When PtSSe on HfS2 is calculated with r²SCAN+rVV10, the interlayer adhesion energy is 14.4 meV/Å², the d_int is 3.39 Å and the interfacial dipole step ΔV is -0.0628 eV.
When barium selenide (100) [Fm-3m] deposited on gallium arsenide (110) [F-43m] is calculated with r²SCAN+rVV10, the work of separation per unit area is 0.337 J/m², the shortest interfacial contact distance is 2.51 Å and the interface dipole barrier is -1.08 eV.
We ran r²SCAN+rVV10 on molybdenum trioxide (100) [Pnma] deposited on lead iodide (0001) [P6_3mc] [4H polytype] and found that its work of separation per unit area is 0.171 J/m², its shortest interfacial contact distance is 3.32 Å and its interface dipole barrier is 0.292 eV.
We ran DFT-r2SCAN on an Al3Y gate on hafnium oxide (remark: a learned potential made the glass) and found that its workfunction of the detached gate metal is 3.20 eV and its unrelaxed work of adhesion is 2.11 J/m².
When Th2Si (space group I4/mcm) is calculated with DFT-r2SCAN, the formation enthalpy is -0.6 eV per atom.
We ran r²SCAN+rVV10 on iridium monosilicide (010) [Pnma] deposited on silica (10-10) [P3_221], lattice match 2 and found that its shortest interfacial contact distance is 1.64 Å.
When magnesium (10-10) [P6_3/mmc] deposited on ditungsten carbide (010) [Pbcn] is calculated with r²SCAN+rVV10, the work of separation per unit area is 3.24 J/m² and the shortest interfacial contact distance is 2.09 Å.
We ran DFT-r2SCAN on Cd4TeS3 (space group R3m) and found that its computed electronic band gap is 0.2 eV.
We ran r²SCAN+rVV10 with HSE06 band edges on niobium (110) on lithium fluoride (001) and found that its n-SBH is 4.98 eV.
When copper aluminum disulfide (101) [I-42d] deposited on yttrium oxyfluoride (0001) [R-3m] is calculated with r²SCAN+rVV10, the work of separation per unit area is 0.623 J/m², the shortest interfacial contact distance is 1.70 Å and the interface dipole barrier is 1.66 eV.
When sodium (100) [Im-3m] deposited on zirconium tritelluride (001) [P2_1/m] is calculated with r²SCAN+rVV10, the work of separation per unit area is 0.980 J/m², the shortest interfacial contact distance is 3.08 Å and the ΔΦ (Na relative to ZrTe3) is -2.18 eV.
We ran r²SCAN+rVV10 on Ba2ZrO4 (001) [I4/mmm] deposited on silicon (110) [Fd-3m], lattice match 2 and found that its work of separation per unit area is 0.992 J/m², its shortest interfacial contact distance is 1.64 Å and its interface dipole barrier is -3.64 eV.